When C4H8AgNO3S2 in No. 14 is calculated with r²SCAN+rVV10, the bulk over shear modulus is 2.86, the longitudinal sound speed is 3.10 km/s, the transverse sound speed is 1.51 km/s, the mean sound speed is 1.70 km/s, the Debye temperature is 229 K and the minimum lattice thermal conductivity is 0.70 W/(m K). We ran r2SCAN on Sc2ZrGa4 in Immm (remark: metallic, and in good metals electrons carry most of the heat) and found that its bulk over shear modulus is 1.64, its longitudinal sound speed is 5.41 km/s, its transverse sound speed is 3.14 km/s, its mean sound speed is 3.48 km/s, its Debye temperature is 389 K and its minimum lattice thermal conductivity is 0.92 W/(m K). When Ba2Zn2SbAsF2 in No. 99 is calculated with r2SCAN, the bulk over shear modulus is 2.02, the longitudinal sound speed is 3.80 km/s, the transverse sound speed is 2.08 km/s, the mean sound speed is 2.32 km/s, the Debye temperature is 243 K and the minimum lattice thermal conductivity is 0.55 W/(m K). We ran r2SCAN on Nb4CuP in P4/mcc (remark: metallic, and in good metals electrons carry most of the heat) and found that its bulk over shear modulus is 2.16, its longitudinal sound speed is 6.27 km/s, its transverse sound speed is 3.35 km/s, its mean sound speed is 3.75 km/s, its Debye temperature is 444 K and its minimum lattice thermal conductivity is 1.1 W/(m K).